{"compound": "intermetallic La2Zn17", "space_group": "R-3m", "method": "phonons alone in r2SCAN, at 300 K", "mean free path of conduction electrons at 300 K with the r2SCAN meta-GGA [nm]": 11.6}
{"compound": "intermetallic HfNb6Mo5", "space_group": "P4/mmm", "method": "phonons alone in r2SCAN, at 300 K", "mean free path of conduction electrons at 300 K with the r2SCAN meta-GGA [nm]": 4.9}
{"compound": "titanium molybdenum carbide (TiMo2C2)", "space_group": "R-3m", "method": "phonons alone in r2SCAN, at 300 K", "mean free path of conduction electrons at 300 K with the r2SCAN meta-GGA [nm]": 3.4}
{"compound": "AuCu3-type YSn3", "space_group": "Pm-3m", "method": "phonons alone in r2SCAN, at 300 K", "mean free path of conduction electrons at 300 K with the r2SCAN meta-GGA [nm]": 3.6}
{"compound": "calcium tantalum nitride (CaTaN2)", "space_group": "R-3m", "method": "phonons alone in r2SCAN, at 300 K", "mean free path of conduction electrons at 300 K with the r2SCAN meta-GGA [nm]": 2.0}
{"compound": "Heusler Ni2TaAl", "method": "phonons alone in r2SCAN, at 300 K", "mean free path of conduction electrons at 300 K with the r2SCAN meta-GGA [nm]": 2.2}
{"compound": "intermetallic Ni3PdZn4", "space_group": "P4/mmm", "method": "phonons alone in r2SCAN, at 300 K", "mean free path of conduction electrons at 300 K with the r2SCAN meta-GGA [nm]": 23.9}
{"compound": "rubidium rhodium arsenide (RbRh2As2)", "space_group": "I4/mmm", "method": "phonons alone in r2SCAN, at 300 K", "mean free path of conduction electrons at 300 K with the r2SCAN meta-GGA [nm]": 11.5}
{"compound": "nickel beryllium silicide (Ni3Be2Si4)", "space_group": "Imm2", "method": "phonons alone in r2SCAN, at 300 K", "mean free path of conduction electrons at 300 K with the r2SCAN meta-GGA [nm]": 6.8}
{"compound": "Sc2HfTaRu4", "space_group": "P4/mmm", "method": "phonons alone in r2SCAN, at 300 K", "mean free path of conduction electrons at 300 K with the r2SCAN meta-GGA [nm]": 39.1}
{"compound": "C3 O1 Sc3 Zr1", "space_group": "Pm-3m", "method": "phonons alone in r2SCAN, at 300 K", "mean free path of conduction electrons at 300 K with the r2SCAN meta-GGA [nm]": 8.5}
{"compound": "calcium scandium aluminum silicide (CaScAlSi2)", "space_group": "Pnma", "method": "phonons alone in r2SCAN, at 300 K", "mean free path of conduction electrons at 300 K with the r2SCAN meta-GGA [nm]": 11.2}
{"compound": "zirconium silicide (Zr4Si7)", "space_group": "P-4m2", "method": "phonons alone in r2SCAN, at 300 K", "mean free path of conduction electrons at 300 K with the r2SCAN meta-GGA [nm]": 10.2}
{"compound": "intermetallic Mg2HfIr2Ag", "space_group": "P-3m1", "method": "phonons alone in r2SCAN, at 300 K", "mean free path of conduction electrons at 300 K with the r2SCAN meta-GGA [nm]": 10.3}
{"compound": "intermetallic Au4Be3", "space_group": "I4/mmm", "method": "phonons alone in r2SCAN, at 300 K", "mean free path of conduction electrons at 300 K with the r2SCAN meta-GGA [nm]": 8.7}
{"compound": "lutetium scandium nitride (LuSc2N2)", "space_group": "P-3m1", "method": "phonons alone in r2SCAN, at 300 K", "mean free path of conduction electrons at 300 K with the r2SCAN meta-GGA [nm]": 10.5}
{"compound": "intermetallic LiZn3", "space_group": "R32", "method": "phonons alone in r2SCAN, at 300 K", "mean free path of conduction electrons at 300 K with the r2SCAN meta-GGA [nm]": 14.0}
{"compound": "LuTi2B4C", "space_group": "R-3m", "method": "phonons alone in r2SCAN, at 300 K", "mean free path of conduction electrons at 300 K with the r2SCAN meta-GGA [nm]": 16.8}
{"compound": "hafnium titanium lead boride (Hf3Ti2PbB8)", "space_group": "P-6m2", "method": "phonons alone in r2SCAN, at 300 K", "mean free path of conduction electrons at 300 K with the r2SCAN meta-GGA [nm]": 24.6}
{"compound": "intermetallic TiCuAl4", "space_group": "I4/mmm", "method": "phonons alone in r2SCAN, at 300 K", "mean free path of conduction electrons at 300 K with the r2SCAN meta-GGA [nm]": 9.7}
{"compound": "Zr2BeB3", "space_group": "P6/mmm", "method": "phonons alone in r2SCAN, at 300 K", "mean free path of conduction electrons at 300 K with the r2SCAN meta-GGA [nm]": 13.5}
{"compound": "scandium aluminum germanide (Sc3Al8Ge)", "space_group": "C2/m", "method": "phonons alone in r2SCAN, at 300 K", "mean free path of conduction electrons at 300 K with the r2SCAN meta-GGA [nm]": 13.2}
{"compound": "scandium zirconium nitride (Sc6ZrN7)", "space_group": "R-3", "method": "phonons alone in r2SCAN, at 300 K", "mean free path of conduction electrons at 300 K with the r2SCAN meta-GGA [nm]": 20.6}